aqueous [Ti(H3SiO4)2(H2O)4]²⁺ (octahedral, singlet, ligand bound by 2 O, protonated at O ×6; ligand, in any protonation state: silicate) was studied in B3LYP-D4/C-PCM with 12 explicit outer waters, where its mean Ti–O_ligand bond distance equals 1.802 Å, its mean titanium–oxygen distance for inner-sphere water ligands equals 2.071 Å, its number of hydrogen bonds accepted from the solute by outer-shell water molecules equals 11 and its nHB accepted from outer-shell waters equals 2.